Calculated properties

Formula & Space group & Method & Result \\
\hline
tetragonal Ag$_2$FeGeS$_4$ & I$\bar{4}$ & r²SCAN & per-axis rms displacement of Ag atoms from equilibrium at 0 K 0.055 Å; per-axis rms displacement of Fe atoms from equilibrium at 0 K 0.049 Å; per-axis rms displacement of Ge atoms from equilibrium at 0 K 0.042 Å; per-axis rms displacement of S atoms from equilibrium at 0 K 0.053 Å \\
orthorhombic Fe$_6$Ni$_5$Cu & Cmmm & r2SCAN + SOC & MAE per unit volume 0.45 MJ/m³; magnetic anisotropy ΔE 0.034 meV per magnetic atom; μ₀H_K 0.63 T; magnetic hardness parameter √(K/(μ₀M_s²)) 0.42; upper limit of the energy product 581 kJ/m³ \\
monoclinic Sr$_3$AuZn$_3$ & C2/m & r²SCAN & main component V$_{zz}$ of the EFG tensor at Au 23.8 ×10²¹ V/m²; EFG asymmetry parameter η at the Au site 0.15; Au NQCC (absolute value) 315 MHz; highest Au NQR frequency 158 MHz \\
Ir(111)/ReB$_2$(11$\bar{2}$0) & - & r2SCAN+rVV10 & angle of contact 39 ° \\